Computed values

GGA-PBEsol run on TaNbCN in Pm, -1% biaxial strain in the (001) plane finished: density of states N(E) averaged over approximately E_F ± 0.2 eV = 0.523 states/eV per atom, strain energy per atom = 5.213 meV atom⁻¹, average in-plane stress (tensile positive) = -7.592 GPa
GGA-PBEsol run on NaSnSb in P4/nmm (remark: doubtful) finished: density of states N(E) averaged over approximately E_F ± 0.2 eV = 0.389 states/eV per atom
GGA-PBEsol run on W2Mo in P-3m1, +1.5% biaxial strain in the (0001) plane finished: density of states N(E) averaged over approximately E_F ± 0.2 eV = 0.508 states/eV per atom, average v_F = 7.626 10⁵ m/s, strain energy per atom = 11.54 meV atom⁻¹, average in-plane stress (tensile positive) = 7.782 GPa
r²SCAN run on AuGaSe2 in P-3m1 finished: density of states N(E) averaged over approximately E_F ± 0.2 eV = 0.332 states/eV per atom, average v_F = 5.302 10⁵ m/s
AM05 run on NbN in Fm-3m finished: density of states N(E) averaged over approximately E_F ± 0.2 eV = 0.501 states/eV per atom
RPBE run on IrNi3Ge2Si2 in Pm, (001) in-plane biaxial strain of +3% finished: density of states N(E) averaged over approximately E_F ± 0.2 eV = 0.317 states/eV per atom
DFT-LDA run on Fe2CoNi in Pmmm, -1% strain applied along the [010] axis finished: density of states N(E) averaged over approximately E_F ± 0.2 eV = 1.594 states/eV per atom, average v_F = 1.988 10⁵ m/s, spin polarisation near the Fermi level = 36.43 %, maximum spin magnetic moment on a single atom = 1.721 μB
BLYP run on PtMoSi in P-62m, at p = 3 GPa finished: density of states N(E) averaged over approximately E_F ± 0.2 eV = 0.597 states/eV per atom
LAK run on TaNbO4 in Cmmm, at p = 4 GPa finished: density of states N(E) averaged over approximately E_F ± 0.2 eV = 0.439 states/eV per atom
GGA-PBE run on fcc Ag, uniaxially strained by +3.6% along [110], zero transverse strain (remark: doubtful: the differences between the cells may be largely numerical noise or rounding) finished: density of states N(E) averaged over approximately E_F ± 0.2 eV = 0.284 states/eV per atom, average v_F = 13.78 10⁵ m/s
GGA-PBE run on TaNbC2 in P-6m2 finished: density of states N(E) averaged over approximately E_F ± 0.2 eV = 0.830 states/eV per atom, average v_F = 3.296 10⁵ m/s
GGA-PBEsol run on AgCuNiSn in R3m, at p = 5 GPa finished: density of states N(E) averaged over approximately E_F ± 0.2 eV = 0.402 states/eV per atom
GGA-PBEsol run on ZrTiN2 in P4/mmm finished: density of states N(E) averaged over approximately E_F ± 0.2 eV = 0.405 states/eV per atom, average v_F = 7.491 10⁵ m/s, G_H = 171.1 GPa, Hill-averaged Young's modulus = 425.7 GPa, elastic constant C11 = 497.5 GPa, elastic constant C12 = 205.8 GPa
GGA-PBEsol run on HfTa2C3 in Immm, +2.25% biaxial strain parallel to (001), zero out-of-plane strain finished: density of states N(E) averaged over approximately E_F ± 0.2 eV = 0.278 states/eV per atom, strain energy per atom = 26.05 meV atom⁻¹, average in-plane stress (tensile positive) = 15.59 GPa
RPBE run on Nb7V in P2/m, +2.4% strain applied along the [010] axis finished: density of states N(E) averaged over approximately E_F ± 0.2 eV = 1.486 states/eV per atom
GGA-PBEsol run on Co2ZrSi2 in I4/mmm, +0.75% shear strain between [100] and [001] finished: density of states N(E) averaged over approximately E_F ± 0.2 eV = 0.516 states/eV per atom, strain energy per atom = 0.284 meV atom⁻¹, shearing stress = 0.924 GPa
DFT-LDA run on InBSF4 in F-43m (remark: doubtful) finished: density of states N(E) averaged over approximately E_F ± 0.2 eV = 0.063 states/eV per atom
GGA-PBE run on rock-salt ScSb in Fm-3m, +2% uniaxial strain along [001], other dimensions held finished: density of states N(E) averaged over approximately E_F ± 0.2 eV = 0.181 states/eV per atom, average v_F = 6.868 10⁵ m/s
DFT-LDA run on TiMoSi2 in Pmm2 finished: density of states N(E) averaged over approximately E_F ± 0.2 eV = 0.461 states/eV per atom, average v_F = 5.183 10⁵ m/s
r²SCAN run on TaMo3N4 in R-3m, at 6 GPa finished: density of states N(E) averaged over approximately E_F ± 0.2 eV = 0.607 states/eV per atom
GGA-PBE run on YbScSi2 in Amm2, (100) in-plane biaxial strain of -0.75% (remark: doubtful) finished: density of states N(E) averaged over approximately E_F ± 0.2 eV = 0.595 states/eV per atom, average v_F = 3.405 10⁵ m/s, strain energy per atom = 1.247 meV atom⁻¹
PW91 run on AuIn3 in C2/m, (001) in-plane biaxial strain of -1.5% finished: density of states N(E) averaged over approximately E_F ± 0.2 eV = 0.428 states/eV per atom, average in-plane stress (tensile positive) = -0.646 GPa
r2SCAN+rVV10 run on TiAs in Fm-3m finished: density of states N(E) averaged over approximately E_F ± 0.2 eV = 0.754 states/eV per atom, average v_F = 4.561 10⁵ m/s, G_H = 73.28 GPa, Hill-averaged Young's modulus = 184.5 GPa, elastic constant C11 = 298.9 GPa, elastic constant C12 = 42.01 GPa
r²SCAN run on Ni3Al4 in C2/m finished: density of states N(E) averaged over approximately E_F ± 0.2 eV = 0.242 states/eV per atom